Computed values

Ba-Rh-Zn compound BaRh₂Zn₃ (Cmcm, orthorhombic) by r²SCAN → bare intraband plasma frequency ħω_p 2.51 eV, smallest principal value of unscreened ħω_p 1.79 eV, lowest bulk plasmon energy 10.20 eV, Q_LSP (−ε′/ε″) at 633 nm 0.35, solar absorptance α_s (opaque) 41 %, T_vis of a 10 nm film 31 %
samarium scandium germanide (SmScGe) (I4/mmm, tetragonal) by r²SCAN → Sc–Ge nearest-neighbor distance 2.90 Å, Sm–Ge nearest-neighbor distance 3.13 Å
V3Al2C (P4132) by r²SCAN → real relative permittivity (n² − k²) at 633 nm 2.7, ε″(633 nm) 19
BaLa2Mg3 (P4/mmm) by r²SCAN → elastic constant C11 36.2 GPa, elastic constant C12 20.2 GPa, elastic constant C13 22.2 GPa, elastic constant C33 37.8 GPa, elastic constant C44 26.7 GPa, elastic constant C66 29.3 GPa